r2SCAN+rVV10 gives a gain peak (mostly the symmetric C-H stretch of CH3 bonded to Ge) in the infrared difference spectrum (after less before, reacting groups only, field normal to the surface, 20 cm-1 line width) of the step SiH3CH3(g) → SiH3* + CH3* (at neighbouring atoms of two dimers in one row (bare Ge and bare Ge)) on otherwise H-passivated Si(001)-(2×1) surface (2.4 nm² per periodic cell) (remark: not checked against measurements; this method's intensities are noisy on Si and Ge, and weak ones by twofold or more; the product may have lower forms) an IR intensity gained per cell (single-line equivalent at equal height) of 2.1 km/mol.